First-principles data

* WCo₂Be (Fm-3m): r2SCAN largest atomic moment 1.10 μB, magnetisation 0.51 T, size of the spin polarisation at Fermi level 100 %, lead of parallel spins over the best other order 122 meV per magnetic atom
* columbite-type NiV2O6 (Pbcn): r²SCAN+U+rVV10 (remark: the magnetic order is undecided) largest atomic moment 1.66 μB, magnetisation 0.27 T, lead of parallel spins over the best other order 0.0 meV per magnetic atom
* Mg₂₂Ti₆O₂₇ (P-1): r2SCAN largest atomic moment 0.38 μB, magnetisation 0.00 T, lead of parallel spins over the best other order -11 meV per magnetic atom
* TcPt₄ (I4/m): r2SCAN largest atomic moment 1.15 μB, magnetisation 0.00 T, size of the spin polarisation at Fermi level 0.00 %, lead of parallel spins over the best other order -11 meV per magnetic atom
* Ni2Sb (P4/nmm): r2SCAN (remark: the magnetic order is undecided) largest atomic moment 0.24 μB, magnetisation 0.00 T, size of the spin polarisation at Fermi level 0.00 %, lead of parallel spins over the best other order -1 meV per magnetic atom
* KTi₉Nb₃Al₂Sn₂Bi₂ (C2/m): r2SCAN (remark: the magnetic order is undecided) largest atomic moment 0.91 μB, magnetisation 0.00 T, size of the spin polarisation at Fermi level 0.00 %, lead of parallel spins over the best other order -3 meV per magnetic atom
* MnZn₁₅Ge₁₆SbAs₂₄P₇ (P1): r2SCAN largest atomic moment 4.03 μB, magnetisation 0.00 T, lead of parallel spins over the best other order -4 meV per magnetic atom
* BaBi₂Ru₈O₂₄ (R-3): r²SCAN+rVV10 largest atomic moment 1.35 μB, magnetisation 0.00 T
* NiV2F12 (R-3): r²SCAN+U+rVV10 (remark: the magnetic order is undecided) largest atomic moment 1.75 μB, magnetisation 0.00 T, lead of parallel spins over the best other order 0.0 meV per magnetic atom
* CuPtO₃ (P-1): r²SCAN+U largest atomic moment 0.64 μB, magnetisation 0.00 T, lead of parallel spins over the best other order -21 meV per magnetic atom
* Tm6ZnSb2 (P-62m): PBEsol (remark: 4f moments left out; the magnetic order is undecided) largest atomic moment 0.11 μB, magnetisation 0.09 T, size of the spin polarisation at Fermi level 3 %, lead of parallel spins over the best other order 4 meV per magnetic atom
* YPaSb₂ (P4/nmm): r2SCAN (remark: the magnetic order is undecided) largest atomic moment 1.09 μB, magnetisation 0.00 T, size of the spin polarisation at Fermi level 0.00 %, lead of parallel spins over the best other order -4 meV per magnetic atom
* Sc₆CoTe₂ (P-62m): r2SCAN largest atomic moment 1.12 μB, magnetisation 0.00 T, size of the spin polarisation at Fermi level 0.00 %, lead of parallel spins over the best other order -16 meV per magnetic atom
* KAg23Ni7InF48 (P-1): r²SCAN+U (remark: the magnetic order is undecided) largest atomic moment 1.69 μB, lead of parallel spins over the best other order -45 meV per magnetic atom
* CuB₂O₄ (copper(II) metaborate) (I-4): r²SCAN+U largest atomic moment 0.73 μB, magnetisation 0.00 T, lead of parallel spins over the best other order -1 meV per magnetic atom
* V6ReFe (I4/mmm): r2SCAN largest atomic moment 2.00 μB, magnetisation 0.00 T, size of the spin polarisation at Fermi level 0.00 %, lead of parallel spins over the best other order -14 meV per magnetic atom
* LaBi₄Ni₂O₄ (I4/mmm): r²SCAN+rVV10 (remark: the magnetic order is undecided) largest atomic moment 0.61 μB, magnetisation 0.10 T, size of the spin polarisation at Fermi level 21 %, lead of parallel spins over the best other order 0.0 meV per magnetic atom
* BaLa2Cu2O7 (I4/mmm): r2SCAN largest atomic moment 0.69 μB, magnetisation 0.00 T, lead of parallel spins over the best other order -73 meV per magnetic atom
* CeY₃N₄ (Pm-3m): r2SCAN (remark: the magnetic order is undecided) largest atomic moment 0.45 μB, magnetisation 0.00 T, size of the spin polarisation at Fermi level 0.00 %, lead of parallel spins over the best other order -3 meV per magnetic atom
* KNb₄O₄N (P4/mmm): r2SCAN (remark: the magnetic order is undecided) largest atomic moment 0.05 μB, magnetisation 0.02 T, size of the spin polarisation at Fermi level 2 %, lead of parallel spins over the best other order 0.0 meV per magnetic atom
* Sc4Hf2C5 (P2/m): r2SCAN (remark: the magnetic order is undecided) largest atomic moment 0.06 μB, magnetisation 0.07 T, size of the spin polarisation at Fermi level 32 %
* ScAl (Pm-3m): r2SCAN (remark: the magnetic order is undecided) largest atomic moment 0.65 μB, magnetisation 0.03 T, size of the spin polarisation at Fermi level 2 %
* NiPt₂ (P6₃/mmc): r2SCAN largest atomic moment 1.16 μB, magnetisation 0.00 T, size of the spin polarisation at Fermi level 0.00 %, lead of parallel spins over the best other order -12 meV per magnetic atom
* Sc3TiC2 (P-4m2): r2SCAN largest atomic moment 0.23 μB, magnetisation 0.00 T, size of the spin polarisation at Fermi level 0.00 %, lead of parallel spins over the best other order -9 meV per magnetic atom
* Fe₂O(NO₃)₄ (C2): r²SCAN+U+rVV10 largest atomic moment 3.69 μB, magnetisation 0.00 T, lead of parallel spins over the best other order -174 meV per magnetic atom
* Ca₇SnNb₈F₄₈ (Cm): r2SCAN (remark: the magnetic order is undecided) largest atomic moment 0.52 μB, magnetisation 0.08 T, lead of parallel spins over the best other order 0.0 meV per magnetic atom
* CuCrO₄ (cupric chromate) (P-1): r²SCAN+U+rVV10 (remark: the magnetic order is undecided) largest atomic moment 0.71 μB, magnetisation 0.05 T, lead of parallel spins over the best other order -2 meV per magnetic atom
* Ba₃MnO₄ (P-42₁c): r²SCAN+U largest atomic moment 4.04 μB, magnetisation 0.00 T, lead of parallel spins over the best other order -8.4 meV per magnetic atom
* Cu₃Pt₃Ru₄Ir₂O₂₄ (Immm): r2SCAN (remark: the magnetic order is undecided) largest atomic moment 0.76 μB, size of the spin polarisation at Fermi level 6 %
* Ba₃(O₂)₄ (P-1): r²SCAN+rVV10 largest atomic moment 0.54 μB, magnetisation 0.00 T, lead of parallel spins over the best other order -2.1 meV per magnetic atom
* KBa₇Sr₇Gd(O₂)₁₆ (P1): r2SCAN (remark: the magnetic order is undecided) largest atomic moment 6.87 μB, magnetisation 0.11 T, lead of parallel spins over the best other order 0.0 meV per magnetic atom
* Mg₂Mn₃O₈ (P4₃32): HSE06 (remark: the magnetic order is undecided) largest atomic moment 2.52 μB, magnetisation 0.25 T, lead of parallel spins over the best other order -0.1 meV per magnetic atom